VAsO5 (Pmn21, orthorhombic), under biaxial strain of -1.5% in the (001) plane by PBE+D3(BJ) -> strain energy per atom 1.412 meV/atom, mean biaxial stress (tension positive) -0.918 GPa